Calculations on CdSnAl4O8 [No. 216] with PBE yield a cell volume per atom of 11.3 Å³ per atom.
With PBEsol, we obtain for PbZn2N2 [No. 10] a near-Fermi-level density of states (DOS, window half-width ≈ 0.2 eV) of 0.228 states/eV per atom.
Calculations on CoNiGeSi [No. 4] (+2% biaxial strain in the (001) plane, other dimensions held) with rev-vdW-DF2 yield a near-Fermi-level density of states (DOS, window half-width ≈ 0.2 eV) of 0.522 states/eV per atom.
With r2SCAN, we obtain for ordered Cs0.2K0.8 [No. 12] (remark: without LO-TO splitting) an ω_max(Γ) of 70 cm⁻¹.
Calculations on CoPtB2 [No. 38] (on the lattice of CoNiB2) with PBE yield a near-Fermi-level density of states (DOS, window half-width ≈ 0.2 eV) of 0.358 states/eV per atom and a mean Fermi speed of 4.833 10⁵ m/s.
Calculations on Ca4Ni3C5 [No. 12] with PBE yield a maximum local spin moment of 0.000 Bohr magnetons.
Calculations on B3PAsSb [Imm2] with LDA (remark: without LO-TO splitting) yield an ω_max(Γ) of 731 cm⁻¹.
Calculations on TaNbAsP [No. 44] with LDA yield a cell volume per atom of 16.2 Å³ per atom.